Formula & Space group & Case & Method & Result \\
\hline
Ag5Pt7 & P2/m & Pd_Ag center (next to 5 Ag and 7 Pt), sublattice concentration 1/10 & r2SCAN+D3(BJ) & density of states within about 0.4 eV of the Fermi level 0.804 states/eV per atom \\
InTe & Fm-3m & - & vdW-DF3-opt2 & density of states within about 0.4 eV of the Fermi level 0.452 states/eV per atom \\
Ta2Zr2Se7S & P3m1 & two solute atoms far from each other & optB88-vdW & density of states within about 0.4 eV of the Fermi level 0.384 states/eV per atom \\
W3TaS3Se5 & P1 & substitutional vanadium on the W site (next to 1 S and 5 Se), sublattice concentration 1/6 & r2SCAN+D3(BJ) & density of states within about 0.4 eV of the Fermi level 0.401 states/eV per atom \\
ZrIBr2 & Amm2 & Se_I center, sublattice concentration 1/8 & rVV10 & density of states within about 0.4 eV of the Fermi level 0.405 states/eV per atom \\
GaAlNi12Ti2 & I4/mmm & - & DFT-r2SCAN & density of states within about 0.4 eV of the Fermi level 0.740 states/eV per atom; energy of mixing from TiNi6Ga and TiNi6Al in the P4/mmm structure 0.813 meV/atom \\
Ga7Ni3 & Im-3m & v_Ni^{0} center, cell size N_atoms = 40 & SOGGA & density of states within about 0.4 eV of the Fermi level 0.250 states/eV per atom \\
LaZn2GeC & Cmcm & - & DFT-PBEsol & density of states within about 0.4 eV of the Fermi level 0.389 states/eV per atom \\